r2SCAN predicts that orthorhombic La$_2$Ag$_3$Zn$_2$ (space group Cmcm, orthorhombic) has a volume of 23.1 A^3/atom.
r2SCAN gives orthorhombic Ba$_3$Rh$_2$In$_2$ (space group Pbcm, orthorhombic) a volume of 30.4 A^3/atom.